Simulation summary

transition-state theory on r2SCAN+rVV10 run on bare Ru(0001) surface, reaction Hf(NMe2)4 → Hf(NMe2)3* + NMe2* (Hf(NMe2)4 = tetrakis(dimethylamido)hafnium) at a full inhibitor layer of 1-octanethiol (bound by OctSH → C8H17S* + ½ H2; 5.7 per nm²), less one molecule per cell,, 1.57 nm² slab cell, gas phase at 10 Pa (remark: not checked against measurements; from a constrained structure, not a true saddle; the inhibitors move aside, over an unknown barrier; the reference layer relaxed to a lower form; with estimated vibrations) finished: log10 of the prefactor of the reaction from the adsorbed state in s⁻¹ at 250 °C = 8.6, log10 of the first-order rate constant for reaction of the adsorbed species, in s⁻¹, at 250 °C = -38.1
transition-state theory on r2SCAN+rVV10 run on bare Cu(111) surface, reaction C4H7O2* + H2O → nPrCOOH + OH* at a full inhibitor layer of butanoic acid (bound by nPrCOOH → C4H7O2* + ½ H2; 6.1 per nm²), 1.48 nm² slab cell, gas phase at 10 Pa (remark: this method missed its lab check on layers' densities and losses; a higher saddle may lie on the way; a lower path may exist; includes a rearrangement of the surface; may be too slow, as its settled product isn't used) finished: Arrhenius activation energy referenced to the adsorbed state at 250 °C = 1.16 eV, log10 of the prefactor of the reaction from the adsorbed state in s⁻¹ at 250 °C = 13.5, log10 of the first-order rate constant for reaction of the adsorbed species, in s⁻¹, at 250 °C = 2.4
transition-state theory on optB88-vdW//r2SCAN+rVV10 run on amorphous HfO2 surface with an OH density of 6.7 nm⁻², reaction [C6H4FN]H* + Hf(NMe2)4 → [C6H4FN]Hf(NMe2)3* + HNMe2 (Hf(NMe2)4 = tetrakis(dimethylamido)hafnium) at a full inhibitor layer of FC6H4NH2 (bound by FC6H4NH2 + OH* → C6H5NF* + H2O; 3.3 per nm²), less one molecule per cell,, 1.19 nm² slab cell, gas phase at 10 Pa (remark: not checked against measurements; one patch of a glass that a learned potential made; with estimated vibrations) finished: log10 of the first-order rate constant for reaction of the adsorbed species, in s⁻¹, at 250 °C = 0.6
transition-state theory on optB88-vdW//r2SCAN+rVV10 run on clean TiN (100) facet, reaction Ir(acac)3 → IrC5H7O2* + C5H7O2* + C5H7O2* (in which further bonds part too; Ir(acac)3 = tris(acetylacetonato)iridium), 1.78 nm² slab cell, gas phase at 10 Pa (remark: r2SCAN+rVV10 missed its lab check on sticking probabilities; a structure isn't fully relaxed; other bonds change too; the adsorbed molecule has a nearly broken bond) finished: lg(r_net / s⁻¹) per site, competing pathways excluded, T = 150 °C = 4.1, lg(r_net / s⁻¹) per site, competing pathways excluded, T = 250 °C = 4.0, lg(r_net / s⁻¹) per site, competing pathways excluded, T = 350 °C = 4.0, lg(r_net / s⁻¹) per site, competing pathways excluded, T = 450 °C = 3.9
rev-vdW-DF2//r2SCAN+rVV10 run on (2×1) oxygen-covered W(110) surface (½ ML in threefold sites), reaction MoO2Cl2 → MoO2Cl* + Cl* at a full inhibitor layer of (dimethylamino)trimethylsilane (bound by SiMe3(NMe2) → SiC3H9* + C2H6N*; 1.2 per nm²), 1.70 nm² supercell (remark: not checked against measurements) finished: reaction energy from the separated reactants to the adsorbed products = -1.96 eV
ωB97M-V//r2SCAN+rVV10 run on amorphous SiO2 with 4.1 OH per nm², reaction O-H* + RuCpEt(CO)2 → O-RuEt(CO)2* + CpH (RuCpEt(CO)2 = dicarbonyl(cyclopentadienyl)(ethyl)ruthenium) at a full inhibitor layer of bis(dimethylamino)dimethylsilane (bound by SiMe2(NMe2)2 + H* → SiC4H12N* + C2H7N; 2.1 per nm²), 1.45 nm² cell (remark: not checked against measurements; an unconfirmed saddle; one patch of a glass that a learned potential made; the slab has a lower form) finished: transition-state energy relative to the separated reactants = 1.67 eV, activation barrier relative to the adsorbed state = 2.50 eV, shift of the transition-state energy by the inhibitor, inhibited less uninhibited surface, each at its best site = 1.09 eV
transition-state theory on HSE06-D3(BJ)//r2SCAN+rVV10 run on model of the native oxide film on cobalt, wurtzite CoO(0001) with bridging OH at a surface density of 5.7 nm⁻², reaction MoCl5 → MoCl4* + Cl* at a full inhibitor layer of butylphosphonic acid (bound by BuPO3H2 → PC4H10O3* + H*; 2.8 per nm²), 1.40 nm² slab cell, gas phase at 10 Pa (remark: not checked against measurements; a product has no bond to the surface, and might desorb; from a constrained structure, not a true saddle; other bonds change too; the product can fall back, so it assumes a further step that takes 1 s; with estimated vibrations) finished: lg(r_net / s⁻¹) per site, competing pathways excluded, T = 250 °C = 0.3, lg(r_net / s⁻¹) per site, competing pathways excluded, T = 400 °C = 0.3, lg(r_net / s⁻¹) per site, competing pathways excluded, T = 550 °C = 0.1
transition-state theory on r2SCAN+rVV10 run on bare Mo(110) surface, reaction Mo(MeCp)(CO)2(NO) → O* + C8H7MoNO2* (Mo(MeCp)(CO)2(NO) = dicarbonyl(methylcyclopentadienyl)(nitrosyl)molybdenum) at a full inhibitor layer of aniline (bound by aniline → C6H6N* + ½ H2; 2.6 per nm²), 1.54 nm² slab cell, gas phase at 10 Pa (remark: not checked against measurements; other bonds change too; the inhibitors move aside, over an unknown barrier; with estimated vibrations) finished: Arrhenius activation energy referenced to the adsorbed state at 250 °C = 0.18 eV, log10 of the prefactor of the reaction from the adsorbed state in s⁻¹ at 250 °C = 9.6, log10 of the first-order rate constant for reaction of the adsorbed species, in s⁻¹, at 250 °C = 7.9, log10 of the one-way (forward) rate per site in s⁻¹ at 250 °C, with no reverse reaction = 0.2
r2SCAN+rVV10 run on amorphous Si3N4 film surface with NH2 and NH site densities of 4.3 and 4.3 nm⁻², respectively, reaction N-H* + HfCp(NMe2)3 → N-Hf(C5H5)(NMe2)2* + HNMe2 (HfCp(NMe2)3 = (cyclopentadienyl)tris(dimethylamido)hafnium), 1.16 nm² supercell (remark: this method missed its lab check on barriers; its edge-sharing tetrahedra may be unusually reactive; one patch of a glass that a learned potential made; the slab has a lower form) finished: transition-state energy relative to the separated reactants = -0.48 eV